First-principles data

Task: estimate the r2SCAN+rVV10 result for a free-standing (111) slab of polar orthorhombic (Pca21) Hf0.5Zr0.5O2 with 6 cation layers (polar axis c, Hf and Zr in alternate planes, with 1 × (OH⁻ added on the positive face and H⁺ added on the negative face), doped with 1 Ti for Hf per 45 Å² cell, dopants in the outermost cation layer at the polarization's positive face) (remark: not checked against measurements; sensitive to the arrangement of H; the k-mesh can miss a band edge).
Answer: ionisation energy (polarization's positive face) 6.70 eV, ionisation energy (polarization's negative face) 5.97 eV, electron affinity (polarization's positive face) 3.28 eV, electron affinity (polarization's negative face) 2.55 eV and calculated band gap (counting any surface states) 3.42 eV